1. amorphous InGaZnO4 (a-InGaZnO4), O atom (neighbours Ga at 1.81 Å (which has 4 O), Zn at 1.96 Å (4 O), Zn at 1.96 Å (4 O); 2.81 Å from the defect) at an O vacancy (charge 0; the missing O was bonded to 1 In, 1 Ga and 2 Zn; nearest metals In at 1.7 Å, Ga at 1.7 Å, Zn at 2.4 Å, Zn at 2.8 Å and In at 3.6 Å), broadening of 1 eV, energy axis shifted so the ZnO peak matches experiment: LAK with a full core hole on r2SCAN geometries (remark: not checked against measurements; a learned potential made the glass) O K-edge XANES peak height (absolute cross section, peak 1 of 5) 0.77 Mb, absolute height of the 2nd of 5 peaks in the oxygen K-edge absorption spectrum 0.86 Mb, oxygen K-edge X-ray absorption cross section at peak 3 of 5 0.68 Mb, photoabsorption cross-section σ at O K-edge peak 4 of 5 0.74 Mb, photoabsorption cross-section σ at O K-edge peak 5 of 5 0.47 Mb